Calculated properties

compound; space group; system; functional; remark; result
MoNbS₂Se₂; P6̄m2; Bi at the Se position, 1 in 8; GGA-PBE; doubtful: it includes the strain energy of another functional's geometry; substitution energy 1.41 eV
NiCuSi; F4̄3m; neutral vacancy on the Si sublattice, 24-atom cell; vdW-DF; -; density of states within about 0.4 eV of the Fermi level 0.530 states/eV per atom